At the DFT-r2SCAN level, a substitutional carbon impurity at the boron site next to an interstitial hydrogen atom in c-boron nitride (net charge -2 e) (remark: such values missed their lab check, which had only other elements) shows an initial-state B 1s binding-energy shift from the perfect crystal (one atom 1.8 Å from the defect's centre) of -2.74 eV, an initial-state B 1s binding-energy shift from the perfect crystal (mean over 2 atoms 2.6 Å from the defect's centre, the 3rd highest in value of 3 sorts there) of -1.96 eV, an initial-state B 1s binding-energy shift from the perfect crystal (mean over 2 atoms 2.6 Å from the defect's centre, the 2nd highest in value of 3 sorts there) of -1.06 eV, an initial-state B 1s binding-energy shift from the perfect crystal (one atom 2.6 Å from the defect's centre, the highest in value of 3 sorts there) of -1.01 eV, an initial-state B 1s binding-energy shift from the perfect crystal (mean over 2 atoms 2.7 Å from the defect's centre, the lower in value of 2 sorts there) of -1.55 eV and an initial-state B 1s binding-energy shift from the perfect crystal (one atom 2.7 Å from the defect's centre, the higher in value of 2 sorts there) of -1.41 eV.
At the DFT-r2SCAN level, an arsenic-on-boron antisite defect next to a boron monovacancy in cubic boron arsenide [F4̄3m, No. 216] (net charge -1 e) (remark: such values missed their lab check, which had only other elements; one k-point can split like atoms by about 0.3 eV) shows an initial-state B 1s binding-energy shift from the perfect crystal (mean over 2 atoms 2.9 Å from the defect's centre) of -0.48 eV, an initial-state B 1s binding-energy shift from the perfect crystal (mean over 2 atoms 3.0 Å from the defect's centre) of -0.44 eV, an initial-state B 1s binding-energy shift from the perfect crystal (mean over 2 atoms 3.8 Å from the defect's centre) of -0.68 eV, an initial-state B 1s binding-energy shift from the perfect crystal (mean over 2 atoms 4.5 Å from the defect's centre, the lower in value of 2 sorts there) of -0.67 eV, an initial-state B 1s binding-energy shift from the perfect crystal (one atom 4.5 Å from the defect's centre, the higher in value of 2 sorts there) of -0.03 eV and an initial-state B 1s binding-energy shift from the perfect crystal (one atom 5.0 Å from the defect's centre) of -0.37 eV.